According to HSE06, an Ni atom at an interstitial site inside a suspended 2H-WSe2 monolayer (remark: a charge is only barely stable) has a preferred charge state when the Fermi level lies at the middle of the band gap of 0.00 e, a q_max (stable charge states) of 0.00 e and a minimum stable defect charge q_min of -1 e.
At the dielectric-dependent range-separated hybrid r2SCAN level, N-site Co substitutional in a freestanding hexagonal BN sheet shows a preferred charge state when the Fermi level lies at the middle of the band gap of 0.00 e, a q_max (stable charge states) of 1 e and a minimum stable defect charge q_min of -1 e.
According to r2SCAN+rVV10, free-standing 2H-MoS2 monolayer with S at the Mo site has a preferred charge state when the Fermi level lies at the middle of the band gap of 0.00 e.
At the rev-vdW-DF2 level, free-standing 2H-MoTe2 monolayer with Rh at the Mo site shows a preferred charge state when the Fermi level lies at the middle of the band gap of 0.00 e.
According to dielectric-dependent range-separated hybrid r2SCAN, Hf on W's site beside a vacancy of S in free-standing monolayer 2H-WS2 has a preferred charge state when the Fermi level lies at the middle of the band gap of -1 e, a q_max (stable charge states) of 1 e and a minimum stable defect charge q_min of -2 e.